r2SCAN gives rhombohedral BeHg₃S₂Te₂ (R3m) (in the BeCd₃S₂Te₂ lattice) a calculated band gap of 0.00 eV. PBEsol predicts that orthorhombic CoFeNi₁₄ (Amm2) has a heat of formation of 0.00 eV per atom.